Within GGA-PBEsol, the (10-10) surface plane of wurtzite CdSe (film 7.5 angstroms in thickness) is found to have an EA of 4.38 eV. Experiment gives CdSe (P63mc) an electron affinity of 4.95 eV (approximate value).
TbCuGe (P63mc) was studied in r²SCAN, where its volume equals 19.0 Å^3/atom.
Within HSE06, a neutral Sn monovacancy (V_Sn) (site 1 of 5) in Sn7Ge2Si7 (P2) (periodic cell with 32 atoms) (remark: doubtful: a label or description may not fit the structure that was computed) is found to have a density of states within about 0.4 eV of the Fermi energy of 0.137 states/eV per atom.
Within TASK, Cs4Au2AsSb (Amm2) is found to have a calculated width of the largest electronic gap close to EF of 1.896 eV and a calculated occupied-unoccupied gap of 1.896 eV.
CaY3 (P-6m2) was studied in r²SCAN, where its cell parameter a equals 3.686 angstrom, its c lattice constant equals 12.03 angstrom, its calculated density equals 3.598 g/cm3, its average nearest-neighbor distance ⟨dNN⟩ equals 3.567 angstrom and its shortest interatomic distance equals 3.528 angstrom.
Within r²SCAN, a neutral Sn monovacancy (V_Sn) in Ru2GeSn (P4/mmm) (32-atom cell, μi = μi(pure element)) is found to have a defect formation energy of 0.46 eV.
The (001) surface plane of Ti3Rh2Pt2 (C2/m) (film 6.3 angstroms in thickness) was studied in r2SCAN+SOC, where its density of states within about 0.2 eV of the Fermi energy equals 0.667 states/eV per atom.
Within N12, the (11-20) surface plane of ScO (R-3m) (film 4.9 angstroms in thickness) (remark: doubtful: it includes the strain energy of another functional's geometry) is found to have a surface energy σ of 1.23 J/m².